Calculated properties

r2SCAN-D4//ωB97X-D3(BJ) run on vapor-phase elimination of atomic Cl from VOCl₂ to give VOCl (remark: not checked against measurements) finished: 0 K bond dissociation energy = 4.53 eV
DFT-HSE06 run on one N atom replacing one O atom in amorphous In-Ga-Zn oxide (In:Ga:Zn atomic ratio 3:1:2), oxygen position formerly bound to gallium (1.80 Å) and indium (2.07, 2.24 Å), electron chemical potential at the CBM, atomic references ½N₂ and ½O₂ (remark: a learned potential made the glass; not checked against measurements, and a related check on crystals missed; one site in one model) finished: energy required to form the defect in charge state +1 = 4.73 eV, energy required to form the defect in charge state -1 = 4.11 eV
HSE06 on r2SCAN geometries run on amorphous oxide with a metal composition of In:Ga:Zn = 2:2:1, In atom (bonded to 5 O at 2.08 to 2.28 Å), undefected host, quenched structure no. 2 (remark: such values missed their lab check, which had only other elements; a learned potential made the glass) finished: ¹¹⁵In C_Q = -197 MHz
DFT-HSE06 run on 2H-AlN, Ga–vacancy pair moving on the Al sublattice, path: the lowest for long-range travel within one plane, charge -3 (remark: a rival form or path lies close; not checked against measurements) finished: activation volume for migration (positive when the barrier increases with pressure) = -2.8 Å3, rate of change of the diffusion barrier with equibiaxial tensile strain in the (001) plane = 121 meV/%, minimum strain derivative of the migration barrier over orientations, uniaxial stress along [100] (tensile strain positive) = -12 meV/%, maximum strain derivative of the migration barrier over orientations, uniaxial stress along [100] (tensile strain positive) = 150 meV/%
optB88-vdW//rev-vdW-DF2 run on splitting of surface-bound NO into adsorbed nitrogen and oxygen atoms on Si-terminated tetragonal MoSi₂(112) (remark: not checked against measurements; the surface itself rearranges) finished: reaction energy relative to isolated adsorbed species, without coadsorbate interactions = -2.75 eV
harmonic transition-state theory on RPBE//rev-vdW-DF2 run on reaction CH₂CH(CH)O* + O* → CH₂CH(C)O* + OH* on the Rh(211) surface finished: log10 k_fwd (s⁻¹ per site, unit coverages) at 200 °C = -2.0, log10 k_fwd (s⁻¹ per site, unit coverages) at 300 °C = 0.6, log10 k_fwd (s⁻¹ per site, unit coverages) at 400 °C = 2.4, log₁₀(k_−1/s⁻¹), reverse step, per site with θ = 1 for each reacting adsorbate, T = 300 °C = -6.6
r2SCAN+rVV10//rev-vdW-DF2 run on CHOH on F-precovered Mo(110) (10.7 F/nm²), periodic surface cell of 1.12 square nanometres (remark: the same calculation in rev-vdW-DF2 missed its lab check on clean surfaces; the layer rearranges into a higher form than its reference, and a lower one may exist; the layer has a lower arrangement that the search missed) finished: formation energy E_f with respect to gaseous CH₄, H₂O and H₂ = 1.16 eV
DFT-r2SCAN run on amorphous InGaZnO4 of low density (4.75 g/cm³), O atom (bonded to 2 In and 1 Ga; 2.79 Å from the defect) at an O vacancy (charge 0; the missing O was bonded to 3 In and 1 Ga; nearest metals In at 2.0 Å, Ga at 2.0 Å, In at 2.2 Å, In at 2.5 Å and Zn at 3.5 Å) (remark: such values missed their lab check; a learned potential made the glass; the sign means little, as η is near 1) finished: nuclear quadrupole coupling constant C_Q of ¹⁷O = 3.49 MHz, ηQ = 0.92
DFT-r2SCAN run on Si (Fd-3m), ordered alloy formed by replacing 1 out of every 32 Si atoms with C, Si₃₁C (I-43m), uncharged cell, stretched in the [111] direction with all other strains free to relax (remark: past the peak, where the crystal may have given way) finished: true stress in tension at 13.1% strain = 16.8 GPa
rev-vdW-DF2 run on SiFI2 adsorbed on Co/Si-terminated CoSi(100) (remark: this method missed its lab check; some starts fell apart, so it may be short-lived) finished: reaction energy of formation from gaseous HF, SiH₄, HI and H₂ = -4.98 eV
r2SCAN+rVV10 run on wurtzite AlN with Be on 4.17% of the cation sites and Sn on 4.17% of the cation sites, stress-free, one quasi-random Al44Be2Sn2N48 cell finished: (Z*11 + Z*22)/2 of N, mean, with axis 3 along c = -2.53 e, mean Born effective charge of nitrogen parallel to the c axis = -2.69 e
r2SCAN+rVV10//rev-vdW-DF2 run on the reaction Ti(NH)Cl3* → Ti(HCl)NCl2* on N/Ti-terminated TiN(100) (remark: this method puts whole depositions too far uphill; a bond is so stretched that an adsorbate may be little more than its pieces) finished: reaction energy relative to isolated adsorbed species, without coadsorbate interactions = 2.46 eV
DFT-PBEsol run on polar orthorhombic (Pca21) Hf0.5Zr0.5O2 with Gd on 3.12% of the cation sites and Ta on 3.12% of the cation sites, stress-free, one quasi-random Hf15Zr15GdTaO64 cell (remark: not checked against measurements) finished: orientationally averaged ε∞ = 5.34
transition-state theory on HSE06-D3(BJ)//r2SCAN+rVV10 run on amorphous SiO₂ surface with an OH density of 4.1 nm⁻², reaction O-[C2H6ClSi]* + Hf(NMe2)4 → O-Hf(NMe2)3* + [C2H6ClSi]NMe2 (Hf(NMe2)4 = tetrakis(dimethylamido)hafnium) at a full inhibitor layer of dichlorodimethylsilane (bound by SiMe2Cl2 + H* → SiC2H6Cl* + HCl; 2.8 per nm²), less one molecule per cell,, A = 1.45 nm², P = 10 Pa (remark: not checked against measurements; from a constrained structure, not a true saddle; one patch of a glass that a learned potential made; the slab has a lower form; the true top may be higher; with estimated vibrations) finished: log10(k/s⁻¹) from the adsorbed state at 250 °C = 0.5
DFT-r2SCAN run on the Σ11 (113)[1-10] symmetric tilt grain boundary in CsCl-type IrAl (remark: not checked against measurements) finished: work of separation, W_sep = 3.75 J/m²
r2SCAN+rVV10 run on Al₂O₃ in the amorphous state, reaction Al-O + CH3OH → Al-OCH3 + H-O of one molecule with one Al-O bond, for cleavage of one 1.73 Å bond selected for a low transition-state energy, where the attacked Al has 4 O neighbors and the departing O has 3 Al neighbors, with angles of 127° and 134° to the bond at that O (remark: this method missed its lab check on reaction energies; a learned potential made the glass; other bonds change too; the search is unsure in glasses with a metal; the attacked bond doesn't fully break; includes a lasting rearrangement of the glass) finished: reaction free energy ΔG (T = 25 °C, p = 1 bar for each gas) = 1.37 eV, reaction free energy ΔG (T = 400 °C, p = 1 bar for each gas) = 2.13 eV, reaction free energy ΔG (T = 900 °C, p = 1 bar for each gas) = 3.10 eV
r2SCAN-D4//rev-vdW-DF2 run on direct conversion of solid Mo₂Cl₁₀ into Mo₂Cl₁₀ vapor, molecular crystal in the C2/m structure, primitive cell of 3 formula units (remark: the same calculation in rev-vdW-DF2 missed its lab check on differences between like compounds; the crystal's electronic state is unsure) finished: ΔE_sub (static, no vibrations) = 110.7 kJ/mol, enthalpy of sublimation at 298 K = 105.8 kJ/mol, ΔE_disp (D4 part of the static sublimation energy) = 73.4 kJ/mol
ωB97M-V//ωB97X-D3(BJ) run on gaseous W(CO)5(OH2)⁺, cation of: aquapentacarbonyltungsten finished: lowest-energy spin multiplicity = 2
DD-r2SCAN run on monoclinic HfO2 (P21/c), interstitial Ta, net spin 1 μB at charge +4 and 0 μB at charge +3 (remark: the spin is unsure; an unsure charge correction; such values missed their lab check) finished: photoluminescence linewidth at 0 K for recombination of a conduction-band electron with the defect in charge state +4 = 0.48 eV
r2SCAN+rVV10 run on wurtzite Al0.67Sc0.33N with Ga on 8.33% of the cation sites, (0001) film at +1% biaxial strain, one quasi-random Al28Sc16Ga4N48 cell finished: mass density = 3.595 g cm⁻³, effective polar phonon frequency perpendicular to c = 594 cm⁻¹, effective frequency of polar phonons polarized along c = 465 cm⁻¹
PBEsol on r2SCAN+rVV10 geometries run on a shorted capacitor of polar (Pca21) HfO2 (111) between Si-ended NiSi2(111) electrodes, 6 cation planes thick, fluorite-type NiSi2 strained to fit the film, abrupt single-domain model, polarization counted from cubic fluorite (remark: the same calculation in r2SCAN+rVV10 missed its lab check; the electrode is strained by up to 6.5%; includes any change in the interface's bonding) finished: change in electron barrier height on polarisation reversal (pointing away from the electrode minus towards it) = -0.42 eV
r2SCAN+rVV10 run on t-Hf₀.₅Zr₀.₅O₂:Ca (P42/nmc) with 9.38% Ca on the cation sublattice and 4.69% charge-compensating V_O on the O sublattice, relaxed lattice parameters and positions (zero stress), one Zr₁₅Hf₁₄Ca₃O₆₁ SQS, no configurational averaging (remark: the tetragonal cell is distorted, and is tetragonal only on average; nearer to cubic than to tetragonal) finished: Bader charge of Ca (average) = 1.60 e, Bader charge of Hf (average) = 2.73 e, Bader charge of Zr (average) = 2.69 e, Bader charge of O (average) = -1.36 e
HSE06 on r2SCAN+rVV10 geometries run on Hf₀.₅Zr₀.₅O₂ in the polar orthorhombic Pca2_1 structure with Y replacing 6.25% and Gd replacing 6.25% of the cations, charge-balanced by vacancies on 3.12% of the O sites, relaxed lattice parameters and positions (zero stress), one Hf₁₄Zr₁₄Y₂Gd₂O₆₂ SQS, no configurational averaging (remark: not checked against measurements; 4f levels left out) finished: theoretical band gap Eg (counting any defect levels) = 5.25 eV
rev-vdW-DF2 run on Au_3 on clean GaN(10-10), prior to any reaction with the substrate (remark: the same calculation in r2SCAN+rVV10 missed its lab check; the flat form isn't level) finished: energy of the heaped or upright form less the flat-lying form = 0.51 eV
DFT-r2SCAN run on a C dangling bond (backed by three Si) near the interface of SiO2 on the polar faces of 4H-SiC, 0.8 Å into the 4H-SiC from interface 2, the C face, (000-1), of 4H-SiC against SiO2, total charge 0, reaction: C-H + H′2 → C-H′ + HH′ (remark: one path at one site in one model; the same calculation in HSE06 missed its lab check) finished: ΔE‡ (forward) = 3.59 eV, reverse activation energy = 3.59 eV, energy difference between final and initial states, E_f − Ei = 0.00 eV
HSE06 on r2SCAN+rVV10 geometries run on polar orthorhombic (Pca21) ZrO2 with Ti on 6.25% of the cation sites, (001) film at 0% biaxial strain, one quasi-random Zr30Ti2O64 cell, lowest unconstrained path found for polarization reversal in 32 formula units (remark: not checked against measurements) finished: ferroelectric switching barrier = 23.0 meV per formula unit
r2SCAN+rVV10 run on CF₂ on the bare cobalt (0001) surface, not dissociated, surface concentration 1.19E14 cm-2 (remark: at best metastable, as a reacted form is lower in r2SCAN+rVV10) finished: deformation energy of the substrate = 0.07 eV, E(adsorbate in adsorbed geometry) − E(relaxed free adsorbate) = 0.13 eV, interaction energy of adsorbate and substrate frozen in their adsorbed geometries = -2.59 eV, non-local van der Waals contribution to the adsorption energy = -0.23 eV, ΔZPE_ads = 0.04 eV, highest harmonic wavenumber of the adsorbate = 1024 cm⁻¹
DFT-r2SCAN run on amorphous In-Ga-Zn oxide (In:Ga:Zn = 1:4:1), Zn atom (bonded to 5 O; 3.82 Å from the defect) at an O vacancy holding two H (charge +2; as one H on metal and a hydroxyl; the missing O was bonded to 3 Ga; nearest metals Ga at 1.8 Å, Ga at 2.4 Å, Ga at 2.8 Å, Ga at 2.9 Å and Ga at 3.1 Å) (remark: not checked against measurements; a learned potential made the glass; without the cell's charged background, about 0.2 eV higher per unit of positive charge; with the core hole its sign may differ) finished: initial-state Zn 1s core-level shift (CLS) from the mean Zn binding energy in the defect-free film = -0.44 eV, initial-state Zn 1s core-level shift (CLS) from the same atom's binding energy in the pristine structure = -0.05 eV
harmonic transition-state theory on rev-vdW-DF2 run on elementary step CH₂N(C)CH₂* → CH₂NC* + CH₂* on Ni-terminated δ-phase Ni₂Si(100) (b < a < c setting) (remark: this method missed its lab check on barriers) finished: 200 °C forward rate constant, log10(k/s⁻¹) = 2.3, 300 °C forward rate constant, log10(k/s⁻¹) = 4.4, 400 °C forward rate constant, log10(k/s⁻¹) = 5.9, log₁₀(k_−1/s⁻¹), reverse step, per site with θ = 1 for each reacting adsorbate, T = 300 °C = 0.1
B2GP-PLYP-D3(BJ)//ωB97X-D3(BJ) run on gas-phase dissociation TaCl(OMe) → TaCl + OCH3 (remark: not checked against measurements; a ground state's spin is unsure; spin-contaminated) finished: 0 K bond dissociation energy = 5.58 eV
scalar-relativistic r2SCAN run on isolated Li⁰–Mg⁰ atom pair, lowest-energy electronic state found finished: relative energy E_rel of the second-lowest vs. the lowest electronic configuration found at 2.2 Å = 0.24 eV, relative energy E_rel of the second-lowest vs. the lowest electronic configuration found at 2.4 Å = 0.44 eV, relative energy E_rel of the second-lowest vs. the lowest electronic configuration found at 2.6 Å = 0.62 eV
PBE0-D3(BJ)//ωB97X-D3(BJ) run on gas-phase dissociation Hf(NEt2) → Hf + NEt2 (remark: not checked against measurements; an atom's spin-orbit lowering may be too small) finished: 0 K bond dissociation energy = 3.84 eV